Crystal & Symmetry & System & Theory & Remark & Result \\
\hline
adsorbate-free Mo(110) surface & - & ordered monolayer of the alkyne C10H18 (R-C≡CH → RCC* + ½ H2, R = octyl), 3.58 molecules/nm², 1 per cell & optB88-vdW on rev-vdW-DF2 geometries & not checked against measurements & reaction energy per molecule (from the uncoated surface and the gas, negative if favourable) -4.15 eV \\
MgO & - & P substituting for O, in the q = -1 charge state & HSE06 (partly with r²SCAN force constants) + T-matrix & not checked against measurements; the defect's scattering is probably a little low; a weak resonance can come from the cell's size & resonant phonon-scattering frequency 5.8 THz \\
a-Al$_{2}$O$_{3}$ (7.2 OH/nm²) & - & C atom (bonded to 3 H and F) of intact adsorbed CH3F, θ = 0.90 nm⁻² & r²SCAN+rVV10 & one small patch, and a learned potential made the glass; the surface is metastable, as it has a lower form & bond length C-H 1.09 Å; bond length C-F 1.44 Å; height above the adsorbate-free surface's top heavy atom 1.0 Å \\
gas-phase reaction MoOF4 + SiH(NH2)3 → MoH(OSi(NH2)3)F4 & - & second reactant: a molecular model of a hydride on nitride; surface modeled: silicon nitride & transition-state theory with Eckart tunneling on ωB97M-V//ωB97X-D3(BJ) & not checked against measurements; another of the model's groups binds in the highest saddle, which may lie too low & log10 of the rate constant in cm³ molecule⁻¹ s⁻¹ (100 °C, high-pressure limit) -26.0; log10 of the rate constant in cm³ molecule⁻¹ s⁻¹ (200 °C, high-pressure limit) -23.9; log10 of the rate constant in cm³ molecule⁻¹ s⁻¹ (300 °C, high-pressure limit) -22.5; log10 of the rate constant in cm³ molecule⁻¹ s⁻¹ (400 °C, high-pressure limit) -21.5 \\
Mo native oxide, modeled as a-MoO$_{3}$ with 4.1 OH/nm² & - & reaction Ru(EtCp)(NC4H4) → RuC11H13N(H)* (in which the surface's O-H bond parts, with what it took from the surface in brackets; Ru(EtCp)(NC4H4) = (ethylcyclopentadienyl)(pyrrolyl)ruthenium), 1.46 nm² supercell & rev-vdW-DF2//r²SCAN+rVV10 & not checked against measurements; one patch of a glass that a learned potential made & reaction energy (from the separated reactants to the adsorbed products) -1.69 eV \\
isolated C adatom on W(100) & - & - & RPBE & not checked against measurements & adsorption energy from the free atom (negative if bound) -8.628 eV \\
step Ni(CH$_{2}$CHCH$_{2}$)* + H* → Ni* + CH$_{3}$CHCH$_{2}$* on the Al/Ni-terminated NiAl(110) surface & - & - & harmonic transition-state theory on optB88-vdW//rev-vdW-DF2 & the same calculation in rev-vdW-DF2 missed its lab check on barriers; the saddle is only one stage's, and another may be higher; DFT didn't follow the whole path & log10 of the forward rate constant in s⁻¹ (200 °C, per site at unit coverages) -0.5; log10 of the forward rate constant in s⁻¹ (300 °C, per site at unit coverages) 1.7; log10 of the forward rate constant in s⁻¹ (400 °C, per site at unit coverages) 3.2; log10 of the backward rate constant in s⁻¹ (300 °C, per site at unit coverages) 8.7 \\
Sb substituting for one Ti atom at a depth of 1.3 Å in Al-terminated Al$_{3}$Ti(110) & - & optimized geometry has Sb off its nominal site & rev-vdW-DF2 & this method missed its lab check on pure metals & substitution energy (Sb taken from gaseous SbH3 minus 3/2 H2, Ti returned to solid Ti) 0.15 eV; segregation energy (from the like site 4.0 Å deep, negative if this site is favored) -0.68 eV \\
interstitial nitrogen at the (101)/[010] symmetric tilt boundary in θ-phase CuAl$_{2}$ & - & Γ = 1/0.92 atoms/nm² & DFT (PBEsol) & not checked against measurements; a lower structure of the clean boundary exists & segregation energy from an interstitial site in bulk CuAl2 (negative if bound) (most stable site) -0.53 eV \\
W$_{2}$N & I4$_{1}$/amd & Al substituting for W & optB86b-vdW on r²SCAN geometries & not checked against measurements; the host's order may not be its lowest & solution energy (against bulk Al and bulk W) -0.56 eV \\
dissociative electron ionisation of an isolated CClBr$_{2}$I molecule giving neutral CClBr$_{2}$, I⁺ and 2 outgoing electrons & - & - & CCSD(T)//ωB97X-D3(BJ) & - & thermochemical threshold energy at 0 K 11.90 eV \\
one La interstitial in phosphorus-doped silica glass with one P per eight Si & - & charge state +3, E$_{F}$ at midgap, averaged over the lowest-energy site of each cell & DFT (r2SCAN) & not checked against measurements; the glass is a bond-switching model & solution energy (against bulk La) -1.26 eV; solution energy (against a free La atom) -5.19 eV \\
AlH$_{2}$(CH$_{3}$)/RuAl(100) (Al-terminated) & - & - & detailed balance with unit sticking on rev-vdW-DF2 & this method missed its lab check on binding energies & log10 of the desorption rate constant in s⁻¹ (200 °C) -6.9; log10 of the desorption rate constant in s⁻¹ (300 °C) -2.6; log10 of the desorption rate constant in s⁻¹ (400 °C) 0.4 \\
MoO(NH)* → Mo(OH)N* on the Mo/N-terminated β-Mo$_{2}$N(001) surface & - & - & RPBE//rev-vdW-DF2 & - & activation barrier from the adsorbed reactant 2.72 eV \\
gas-phase dissociative electron attachment e⁻ + Zr(NMe2)2 → Zr(NMe2)⁻ + NMe2 & - & - & B2GP-PLYP-D3(BJ)//ωB97X-D3(BJ) & not checked against measurements; a ground state's spin is unsure; spin-contaminated & thermochemical threshold energy at 0 K 3.53 eV \\
suspended 8-cation-layer-thick TiO$_{2}$ membrane cut parallel to the (001) plane of anatase (I41/amd) & - & no adsorbates & r²SCAN+rVV10 & not checked against measurements & mean bond length of O bound to 2 cations (at the surface) 1.97 Å; mean Bader charge of O bound to 2 cations (at the surface) -1.10 e; mean bond length of O bound to 3 cations (at the surface) 1.94 Å; mean Bader charge of O bound to 3 cations (at the surface) -1.19 e \\
near-interface oxygen vacancy in a-Al$_{2}$O$_{3}$/a-InGa$_{3}$Zn$_{2}$O$_{8}$ & - & d = 5.0 Å from interface 2 into a-InGa$_{3}$Zn$_{2}$O$_{8}$, first shell 2 Ga / 2 Zn & hybrid DFT (HSE06) & one site in one model; a metastable level; the glass itself may hold the carrier; this method missed its lab check & transition level above valence band of amorphous InGa3Zn2O8 (+1/0) 2.45 eV; transition level below conduction band of amorphous InGa3Zn2O8 (+1/0) 0.42 eV; transition level above valence band of amorphous Al2O3 (+1/0) 2.04 eV; transition level below conduction band of amorphous Al2O3 (+1/0) 3.40 eV \\
the reaction Zn(C2H5)Cl* → ZnCl* + C2H5* on Ni(111) & - & - & rev-vdW-DF2 & this method missed its lab check; only an estimate, as no saddle converged; a reactant or product has no intact minimum & energy of the transition state relative to the gas-phase reactant -1.11 eV \\
amorphous Si3N4 with 4.3 NH2 and 4.3 NH per nm² & - & reaction [C11H19O2]* + MoO2Cl2 → Cl* + [C11H19O2]MoO2Cl at a full inhibitor layer of 2,2,6,6-tetramethyl-3,5-heptanedione (enol) (bound by Hthd + NH2* → C11H19O2* + NH3; 1.7 per nm²), less one molecule per cell,, 1.16 nm² cell, gas at 10 Pa & transition-state theory on rev-vdW-DF2//r²SCAN+rVV10 & not checked against measurements; its edge-sharing tetrahedra may be unusually reactive; one patch of a glass that a learned potential made; the reference layer relaxed to a lower form; the slab has a lower form; with estimated vibrations & log10 of the net rate per site in s⁻¹, ignoring competing reactions (250 °C) -17.5; log10 of the net rate per site in s⁻¹, ignoring competing reactions (400 °C) -13.7; log10 of the net rate per site in s⁻¹, ignoring competing reactions (550 °C) -11.2 \\
C in place of one Sc atom 4.9 Å below the Al/Sc-terminated Al3Sc(111) surface & - & C relaxes off the site & BEEF-vdW on rescaled rev-vdW-DF2 geometries & the same calculation in rev-vdW-DF2 missed its lab check on pure metals & substitution energy (C taken from gaseous CH4 minus 2 H2, Sc returned to solid Sc) 4.75 eV \\
cyclo[CCHCHCHCH] adsorbed on N-terminated ε-TaN(10-11) & - & - & optB88-vdW//rev-vdW-DF2 & the same calculation in rev-vdW-DF2 missed its lab check & formation energy (against CH4(g) and H2(g)) 3.80 eV \\
TS1 for Ga–As cleavage by H$_{3}$PO$_{4}$ in the GaAs cluster model Ga(OH)$_{2}$(H$_{2}$O)-AsH$_{2}$ in aqueous solution & - & 1 further explicit water, etchant at 1 mol/L, a path on which the metal first binds the new group; at this point: Ga-O forms & B3LYP-D4/C-PCM & - & Ga-As distance (bond to the leaving group) 2.405 Å; magnitude of the imaginary frequency 53 cm-1; Ga-O distance (forming bond) 2.914 Å; angle between the forming bond and the bond to the leaving group 79 degrees \\
monoclinic HfO2 & P21/c & C on O's site next to C on O's site, charge +1, spin 1/2, on the O site with 3 Hf at a mean 2.08 Å and the O site with 3 Hf at a mean 2.08 Å, about C1 symmetry & PBEsol on HSE06 geometries & - & net spin on all the C atoms 0.49 electrons; net spin on all the Hf atoms 0.31 electrons; net spin on all the O atoms 0.20 electrons \\
CCHCHCHCHC* + O* → CCHCHCCHC* + OH* on Ru(10$\bar{1}$1) & - & - & rev-vdW-DF2 & not checked against measurements & reaction energy (each species adsorbed separately) 0.12 eV \\
Pca2_1 Hf$_{0.5}$Zr$_{0.5}$O$_{2}$:(Al,Ga) with 3.12% Al and 3.12% Ga on the cation sublattice and 1.56% charge-compensating V_O on the O sublattice & - & unstressed, disorder represented by a single Hf$_{15}$Zr$_{15}$AlGaO$_{63}$ quasirandom cell & DFT (r2SCAN) & not checked against measurements & Hill bulk modulus 196 GPa; Hill shear modulus 90 GPa \\
amorphous InGaZnO$_{4}$ & - & Ga atom (bonded to 4 O; 2.25 Å from the defect) at an O vacancy (charge 0; the missing O was bonded to 1 In, 2 Ga and 1 Zn; nearest metals In at 1.6 Å, Zn at 2.0 Å, Ga at 2.3 Å, Ga at 2.5 Å and Ga at 2.8 Å) & DFT (r2SCAN) & not checked against measurements; a learned potential made the glass; with the core hole its sign may differ & initial-state Ga 1s binding-energy shift (relative to its element's mean in the defect-free film) 0.41 eV; initial-state Ga 1s binding-energy shift (relative to the same atom without the defect) 0.27 eV \\
CH$_{3}$/IrAl(110) with mixed Al/Ir termination & - & - & rev-vdW-DF2 & - & zero-point energy change on adsorption 0.16 eV; net Bader charge on the adsorbate -0.19 e; work function change on adsorption (one adsorbate per 1.02 nm²) -0.11 eV; highest harmonic wavenumber of the adsorbate 3035 cm-1 \\
gaseous Co(iPr-amd) & - & name: (N,N'-diisopropylacetamidinato)cobalt & ωB97M-V without VV10//ωB97X-D3(BJ) & not checked against measurements & mean static electronic polarizability 22.8 Å³ \\
initially bare diamond(100), with symmetric dimers (2×1), after adsorbing 1.0 O per nm² & - & 1.01 nm² cell & HSE06//r²SCAN+rVV10 & r2SCAN+rVV10 missed its lab check on level shifts; r2SCAN+rVV10's magnetism here may be an artefact & shift of the vacuum level from the unmodified surface (against the potential deep in the slab) 0.13 eV \\
dissociation of gaseous PbBr into Pb and Br atoms & - & - & PBE0-D3(BJ)//ωB97X-D3(BJ) & not checked against measurements; an atom's spin-orbit lowering may be too small & bond dissociation energy at 0 K 2.88 eV \\
B_Si substitutional defect at the Σ5 (310)[001] symmetric tilt GB in NiSi$_{2}$ (fluorite) & - & Γ = 1/0.92 atoms/nm² & DFT (r2SCAN) & not checked against measurements; the fracture surfaces are metastable; the cut leaves faces that lie above the crystal's plain ones & Rice-Wang change in the work of separation per solute atom (negative if embrittling) (solute left where the cleavage finds it) 0.41 eV; change in the work of separation per area (solute left where the cleavage finds it) 0.07 J/m²; free-surface segregation energy from a substitutional site in bulk NiSi2 (negative if bound) (solute left where the cleavage finds it) -0.57 eV \\
Cu(111) (clean surface) & - & reaction iPrOH → OiPr* + H* (by O-H scission; iPrOH = isopropanol), 0.88 nm² supercell & r²SCAN+rVV10 & - & O-H distance at the transition state (a bond that the reaction breaks) 1.37 Å; lower bound on the transition state's imaginary frequency 1331 cm-1; zero-point correction to the transition-state energy (relative to the separated reactants) -0.20 eV \\